The reaction SiH2Br2(g) → SiH2Br* + Br* (dissociative adsorption) at two bonded surface atoms (bare Ge and bare Ge) on otherwise H-terminated Ge(110) (1.36 nm² cell) was studied in HSE06-D3(BJ)//r2SCAN+rVV10 (remark: not checked against measurements), where its reactant adsorption energy (negative if bound) equals -0.61 eV and its reaction energy from separated reactants to product equals -2.11 eV.

The reaction O-SiH(NMe2)2* + glycol → O-SiH(NMe2)(OCH2CH2OH)* + HNMe2 (co-reactant's ligand exchange; following O-H* + SiH(NMe2)3 → O-SiH(NMe2)2* + HNMe2; the grafted Si is bonded to one O of the surface) on α-cristobalite SiO2(101) with 4.9 single silanols per nm² (1.63 nm² cell) was studied in HSE06-D3(BJ)//r2SCAN+rVV10 (remark: not checked against measurements), where its E_ads before reaction (negative = bound) equals -1.02 eV, its reaction energy from separated reactants to separated products equals -0.53 eV, its ΔE_rxn (separated reactants → separated products, best site found) equals -0.91 eV, its reaction energy from isolated reactants to adsorbed products (before desorption) equals -1.33 eV and its gaseous product desorption energy equals 0.80 eV.

Within rev-vdW-DF2//r2SCAN+rVV10, the reaction H2O → OH* + H* (dissociative adsorption) on bare Si(100)-p(2×2) with buckled dimers (1.18 nm² cell) (remark: not checked against measurements) is found to have an E_ads before reaction (negative = bound) of -0.81 eV and a reaction energy referenced to the separated reactants, for the most favourable site found of -2.42 eV.

The reaction NH3 → NH2* + H* (dissociative adsorption) on bare monoclinic HfO2(-111) (1.31 nm² cell) was studied in HSE06-D3(BJ)//r2SCAN+rVV10 (remark: not checked against measurements), where its E_ads before reaction (negative = bound) equals -1.40 eV, its reaction energy ΔE (separated reactants → product) equals -0.77 eV and its reaction energy referenced to the separated reactants, for the most favourable site found equals -1.25 eV.